[r²SCAN] Ba3CrO6 (Cmc21): 44 component of the elastic stiffness tensor in Voigt notation = 12.5 GPa, 55 component of the elastic stiffness tensor in Voigt notation = 15.7 GPa, 66 component of the elastic stiffness tensor in Voigt notation = 14.0 GPa
[r²SCAN] CaSnTeO6 (P312): 11 component of the elastic stiffness tensor in Voigt notation = 253 GPa, 12 component of the elastic stiffness tensor in Voigt notation = 118 GPa, 13 component of the elastic stiffness tensor in Voigt notation = 56.0 GPa, 33 component of the elastic stiffness tensor in Voigt notation = 112 GPa, 44 component of the elastic stiffness tensor in Voigt notation = 46.0 GPa, 15 component of the elastic stiffness tensor in Voigt notation = -10.3 GPa
[r²SCAN] LiGeBO4 (I-4): 11 component of the elastic stiffness tensor in Voigt notation = 176 GPa, 12 component of the elastic stiffness tensor in Voigt notation = 37.0 GPa, 13 component of the elastic stiffness tensor in Voigt notation = 76.2 GPa, 33 component of the elastic stiffness tensor in Voigt notation = 154 GPa, 44 component of the elastic stiffness tensor in Voigt notation = 79.1 GPa, 66 component of the elastic stiffness tensor in Voigt notation = 66.0 GPa
[r2SCAN+U and HSE06] Ba3MgMo2O9 (C2): 46 component of the elastic stiffness tensor in Voigt notation = -6.6 GPa
[r2SCAN+rVV10 and r2SCAN] CdZnTeSe (I212121): 11 component of the elastic stiffness tensor in Voigt notation = 70.4 GPa, 12 component of the elastic stiffness tensor in Voigt notation = 45.8 GPa, 13 component of the elastic stiffness tensor in Voigt notation = 45.3 GPa, 22 component of the elastic stiffness tensor in Voigt notation = 71.2 GPa, 23 component of the elastic stiffness tensor in Voigt notation = 45.2 GPa, 33 component of the elastic stiffness tensor in Voigt notation = 65.7 GPa
[r²SCAN] AgCuCdSiSe4 (I-4): 16 component of the elastic stiffness tensor in Voigt notation = -0.7 GPa
[r²SCAN] langasite-type La3Ga5HfO14: 11 component of the elastic stiffness tensor in Voigt notation = 185 GPa, 12 component of the elastic stiffness tensor in Voigt notation = 102 GPa, 13 component of the elastic stiffness tensor in Voigt notation = 101 GPa, 33 component of the elastic stiffness tensor in Voigt notation = 257 GPa, 44 component of the elastic stiffness tensor in Voigt notation = 50.7 GPa, 14 component of the elastic stiffness tensor in Voigt notation = -7.5 GPa
[r2SCAN+U and HSE06] Fe3Al2Si3O12 (Cc): 44 component of the elastic stiffness tensor in Voigt notation = 94.8 GPa, 55 component of the elastic stiffness tensor in Voigt notation = 99.0 GPa, 66 component of the elastic stiffness tensor in Voigt notation = 95.0 GPa, 15 component of the elastic stiffness tensor in Voigt notation = -0.4 GPa, 25 component of the elastic stiffness tensor in Voigt notation = 0.0 GPa, 35 component of the elastic stiffness tensor in Voigt notation = -0.3 GPa
[r2SCAN+rVV10 and r2SCAN] BaSrMgAs2 (Cmc21): 44 component of the elastic stiffness tensor in Voigt notation = 20.6 GPa, 55 component of the elastic stiffness tensor in Voigt notation = 32.6 GPa, 66 component of the elastic stiffness tensor in Voigt notation = 26.4 GPa
[r²SCAN] CsLiSO3·2H2O (Cm): 11 component of the elastic stiffness tensor in Voigt notation = 43.5 GPa, 12 component of the elastic stiffness tensor in Voigt notation = 11.7 GPa, 13 component of the elastic stiffness tensor in Voigt notation = 16.4 GPa, 22 component of the elastic stiffness tensor in Voigt notation = 70.8 GPa, 23 component of the elastic stiffness tensor in Voigt notation = 17.7 GPa, 33 component of the elastic stiffness tensor in Voigt notation = 39.0 GPa
[r²SCAN] Y3GaS6 (Cmc21): 11 component of the elastic stiffness tensor in Voigt notation = 140 GPa, 12 component of the elastic stiffness tensor in Voigt notation = 37.5 GPa, 13 component of the elastic stiffness tensor in Voigt notation = 43.7 GPa, 22 component of the elastic stiffness tensor in Voigt notation = 115 GPa, 23 component of the elastic stiffness tensor in Voigt notation = 35.5 GPa, 33 component of the elastic stiffness tensor in Voigt notation = 141 GPa
[r²SCAN] Na2ZnSi2O6 (Fdd2): 44 component of the elastic stiffness tensor in Voigt notation = 45.0 GPa, 55 component of the elastic stiffness tensor in Voigt notation = 54.8 GPa, 66 component of the elastic stiffness tensor in Voigt notation = 44.4 GPa